DFT results

Compound & System & Method & Remark & Isotropic hyperfine constant A_iso of ¹¹⁵In [MHz] & ¹¹⁵In hyperfine coupling tensor principal component (smallest in magnitude) [MHz] & ¹¹⁵In hyperfine coupling tensor principal component (intermediate in magnitude) [MHz] & Largest-magnitude principal value of the ¹¹⁵In hyperfine tensor [MHz] \\
\hline
amorphous InGaZnO4 (cooled at 270 K/ps) & In atom (neighbours O at 2.06, 2.10, 2.12, 2.14 and 2.21 Å; nearest metal Ga at 3.08 Å; 5.08 Å from the defect) at an O vacancy (charge +1; the missing O was bonded to 1 In, 1 Ga and 2 Zn; nearest metals Ga at 1.7 Å, In at 2.4 Å, Zn at 2.4 Å, Zn at 2.9 Å and Zn at 3.4 Å) & r2SCAN meta-GGA & not checked against measurements; a learned potential made the glass; the structure isn't a minimum in HSE06; this method's Ga and In couplings were 30 to 70% too small in two measured radicals; the isotropic part lacks core polarization; this form is never the stable one in HSE06 & 66.1 & 64.6 & 65.0 & 68.8 \\
amorphous 1:1:2 indium-gallium-zinc oxide & In atom (neighbours O at 2.06, 2.10, 2.11, 2.17 and 2.17 Å; nearest metal Zn at 3.07 Å; 4.1 Å from the defect) at an O vacancy (charge +1; the missing O was bonded to 3 In and 1 Zn; nearest metals In at 2.0 Å, Zn at 2.0 Å, In at 2.4 Å, In at 2.8 Å and Zn at 3.7 Å) & LAK on r2SCAN geometries & not checked against measurements; a learned potential made the glass; the isotropic part lacks core polarization; this form is never the stable one in HSE06 & 143 & 139 & 140 & 150 \\
amorphous In-Ga-Zn oxide (In:Ga:Zn = 3:2:1) & In atom (neighbours O at 2.08, 2.10, 2.17, 2.18 and 2.29 Å; nearest metal In at 3.20 Å; 2.25 Å from the defect) at an O vacancy (charge +1; the missing O was bonded to 3 In and 1 Ga; nearest metals Ga at 1.8 Å, In at 2.3 Å, In at 2.6 Å, In at 2.7 Å and In at 3.7 Å) & HSE06 on r2SCAN geometries & not checked against measurements; a learned potential made the glass; this method's Ga and In couplings were 30 to 70% too small in two measured radicals; the isotropic part lacks core polarization; this form is never the stable one in HSE06 & 583 & 562 & 564 & 623 \\
amorphous 1:1:4 indium-gallium-zinc oxide & In atom (neighbours O at 2.03, 2.03, 2.08 and 2.12 Å; nearest metal Zn at 3.13 Å; 2.14 Å from the defect) at an O vacancy (charge +1; the missing O was bonded to 1 In and 3 Zn; nearest metals Zn at 1.7 Å, Zn at 1.9 Å, In at 2.1 Å, Zn at 2.5 Å and Ga at 3.6 Å) & r2SCAN meta-GGA & not checked against measurements; a learned potential made the glass; it may ionize in a larger cell; this method's Ga and In couplings were 30 to 70% too small in two measured radicals; the isotropic part lacks core polarization; this form is never the stable one in HSE06 & 402 & 377 & 382 & 446 \\
amorphous 2:1:2 indium-gallium-zinc oxide & In atom (neighbours O at 2.05, 2.13, 2.17, 2.17 and 2.33 Å; nearest metal Ga at 2.99 Å; 4.63 Å from the defect) at an O vacancy holding one H (charge 0; as H on metal; the missing O was bonded to 3 In and 1 Ga; nearest metals Ga at 1.8 Å, In at 2.4 Å, In at 2.5 Å, In at 2.6 Å and Ga at 3.4 Å) & HSE06 on r2SCAN geometries & not checked against measurements; a learned potential made the glass; it may ionize in a larger cell; this method's Ga and In couplings were 30 to 70% too small in two measured radicals; the isotropic part lacks core polarization; this form is never the stable one in HSE06 & 165 & 164 & 165 & 167 \\
amorphous 4:1:1 indium-gallium-zinc oxide & In atom (neighbours O at 2.01, 2.06, 2.20, 2.22 and 2.36 Å; nearest metal In at 3.08 Å; 2.27 Å from the defect) at an O vacancy (charge +1; the missing O was bonded to 1 In, 1 Ga and 2 Zn; nearest metals Ga at 1.8 Å, In at 2.3 Å, Zn at 2.3 Å, Zn at 2.5 Å and Zn at 3.4 Å) & LAK on r2SCAN geometries & not checked against measurements; a learned potential made the glass; it may ionize in a larger cell; the isotropic part lacks core polarization; this form is never the stable one in HSE06 & 149 & 126 & 131 & 192 \\
amorphous In-Ga-Zn oxide (In:Ga:Zn = 2:1:3) & In atom (neighbours O at 2.10, 2.11, 2.12, 2.16 and 2.22 Å; nearest metal Ga at 3.08 Å; 2.45 Å from the defect) at an O vacancy (charge +1; the missing O was bonded to 2 In, 1 Ga and 1 Zn; nearest metals Ga at 1.8 Å, In at 2.3 Å, In at 2.4 Å, Zn at 2.5 Å and Ga at 3.2 Å) & HSE06 on r2SCAN geometries & not checked against measurements; a learned potential made the glass; it may ionize in a larger cell; this method's Ga and In couplings were 30 to 70% too small in two measured radicals; the isotropic part lacks core polarization; this form is never the stable one in HSE06 & 311 & 298 & 299 & 334 \\
amorphous 1:2:1 indium-gallium-zinc oxide & In atom (neighbours O at 2.09, 2.11, 2.16, 2.18 and 2.27 Å; nearest metal Ga at 2.97 Å; 3.97 Å from the defect) at an O vacancy holding one H (charge 0; as H on metal; the missing O was bonded to 1 In, 1 Ga and 1 Zn; nearest metals In at 2.0 Å, Zn at 2.1 Å, Ga at 2.5 Å, Ga at 3.2 Å and Zn at 3.5 Å) & LAK on r2SCAN geometries & not checked against measurements; a learned potential made the glass; the isotropic part lacks core polarization; this form is never the stable one in HSE06 & -44.4 & -42.2 & -43.3 & -47.7 \\
amorphous In-Ga oxide (In:Ga = 1:2) & In atom (neighbours O at 2.10, 2.12, 2.13, 2.16, 2.23 and 2.42 Å; nearest metal In at 3.08 Å; 6.12 Å from the defect) at an O vacancy (charge +1; the missing O was bonded to 1 In and 2 Ga; nearest metals Ga at 1.7 Å, In at 1.9 Å, Ga at 2.3 Å, In at 2.7 Å and Ga at 3.5 Å) & LAK on r2SCAN geometries & not checked against measurements; a learned potential made the glass; the isotropic part lacks core polarization; this form is never the stable one in HSE06 & 72.8 & 71.2 & 71.3 & 75.8 \\
amorphous 2:1:1 indium-gallium-zinc oxide & In atom (neighbours O at 2.05, 2.05, 2.15, 2.16 and 2.29 Å; nearest metal Zn at 2.98 Å; 5.14 Å from the defect) at an O vacancy (charge +1; the missing O was bonded to 2 In and 1 Ga; nearest metals Ga at 1.8 Å, In at 2.1 Å, In at 2.4 Å, In at 2.8 Å and Ga at 3.4 Å) & HSE06 on r2SCAN geometries & not checked against measurements; a learned potential made the glass; this method's Ga and In couplings were 30 to 70% too small in two measured radicals; the isotropic part lacks core polarization; this form is never the stable one in HSE06 & 67.5 & 65.2 & 65.3 & 72.0 \\
a-In-Zn-O (cation ratio In:Zn = 1:2) & In atom (neighbours O at 2.07, 2.13, 2.14, 2.16 and 2.31 Å; nearest metal Zn at 3.04 Å; 4.37 Å from the defect) at an O vacancy (charge +1; the missing O was bonded to 3 Zn; nearest metals Zn at 1.7 Å, Zn at 1.8 Å, Zn at 2.1 Å, Zn at 2.9 Å and Zn at 3.2 Å) & r2SCAN meta-GGA & not checked against measurements; a learned potential made the glass; it may ionize in a larger cell; this method's Ga and In couplings were 30 to 70% too small in two measured radicals; the isotropic part lacks core polarization; this form is never the stable one in HSE06 & 85.5 & 84.4 & 84.9 & 87.3 \\
amorphous 3:1:2 indium-gallium-zinc oxide & In atom (neighbours O at 2.04, 2.08, 2.08 and 2.14 Å; nearest metal In at 3.24 Å; 4.4 Å from the defect) at an O vacancy (charge +1; the missing O was bonded to 1 In, 1 Ga and 2 Zn; nearest metals In at 1.8 Å, Zn at 2.2 Å, Zn at 2.6 Å, Ga at 3.0 Å and Ga at 3.6 Å) & HSE06 on r2SCAN geometries & not checked against measurements; a learned potential made the glass; this method's Ga and In couplings were 30 to 70% too small in two measured radicals; the isotropic part lacks core polarization; this form is never the stable one in HSE06 & 73.7 & 71.7 & 72.2 & 77.4 \\
amorphous 5:1:6 indium-gallium-zinc oxide & In atom (neighbours O at 2.05, 2.08 and 2.10 Å; H at 2.24 Å; nearest metal In at 2.97 Å; 2.11 Å from the defect) at an O vacancy holding one H (charge 0; as H on metal; the missing O was bonded to 2 In and 2 Zn; nearest metals Zn at 1.9 Å, Zn at 2.1 Å, In at 2.1 Å, In at 2.3 Å and In at 3.7 Å) & r2SCAN meta-GGA & not checked against measurements; a learned potential made the glass; this method's Ga and In couplings were 30 to 70% too small in two measured radicals; the isotropic part lacks core polarization; this form is never the stable one in HSE06 & 1110 & 1051 & 1055 & 1224 \\
amorphous 1:4:1 indium-gallium-zinc oxide & In atom (neighbours O at 2.11, 2.11, 2.13, 2.21 and 2.28 Å; nearest metal Ga at 3.08 Å; 5.36 Å from the defect) at an O vacancy (charge +1; the missing O was bonded to 3 Ga; nearest metals Ga at 1.8 Å, Ga at 2.4 Å, Ga at 2.8 Å, Ga at 2.9 Å and Ga at 3.1 Å) & HSE06 on r2SCAN geometries & not checked against measurements; a learned potential made the glass; this method's Ga and In couplings were 30 to 70% too small in two measured radicals; the isotropic part lacks core polarization; this form is never the stable one in HSE06 & 33.5 & 31.9 & 32.0 & 36.6 \\
amorphous 2:3:1 indium-gallium-zinc oxide & In atom (neighbours O at 2.08, 2.09, 2.16 and 2.22 Å; nearest metal Ga at 2.95 Å; 2.04 Å from the defect) with the most spin in its sphere at an O vacancy (charge +1; the missing O was bonded to 3 In; nearest metals In at 2.0 Å, In at 2.1 Å, In at 2.5 Å, Zn at 3.4 Å and Ga at 3.5 Å) & r2SCAN meta-GGA & not checked against measurements; a learned potential made the glass; this method's Ga and In couplings were 30 to 70% too small in two measured radicals; the isotropic part lacks core polarization; this form is never the stable one in HSE06 & 2561 & 2498 & 2499 & 2685 \\
a-In-Ga-O (cation ratio In:Ga = 2:1) & In atom (neighbours O at 2.13, 2.14, 2.16, 2.19 and 2.23 Å; nearest metal Ga at 3.02 Å; 4.88 Å from the defect) at an O vacancy holding one H (charge 0; as H on metal; the missing O was bonded to 2 In and 2 Ga; nearest metals Ga at 1.9 Å, Ga at 2.1 Å, In at 2.2 Å, In at 2.6 Å and Ga at 3.4 Å) & r2SCAN meta-GGA & not checked against measurements; a learned potential made the glass; it may ionize in a larger cell; this method's Ga and In couplings were 30 to 70% too small in two measured radicals; the isotropic part lacks core polarization; this form is never the stable one in HSE06 & 175 & 172 & 172 & 180 \\